Calculated properties

PBEsol ΔSCF on r2SCAN+rVV10 geometries run on (101) surface of α-cristobalite SiO2 with a single-silanol density of 4.9 nm⁻², I atom (in H2HfI2N; bonded to Hf; one of 2 alike) of the adsorbed product of the step O-HfI3* + NH3 → O-HfI2(NH2)* + HI (earlier: HfI4 binds at O-H and loses I as HI), coverage 0.61 per nm² (remark: its lab check passed, but had no case like this; the product may have lower forms) finished: core-level I 3d5/2 binding energy (from the vacuum level of the adsorbate-free surface, calibrated to one measured line) = 625.35 eV